Calculated properties

## Cu_1 on Co(0001)
RPBE results
d_min(adatom–Co) at the saddle point of the lowest-energy hopping path: 2.38 Å
height above the topmost atom of the clean surface at the saddle point of the lowest-barrier hop: 1.96 Å
Bader partial charge at the lowest-barrier hop's transition state: 0.01 e
abs(ms) of the adatom from Hirshfeld partitioning, saddle point of the lowest-barrier hop: 0.06 Bohr magnetons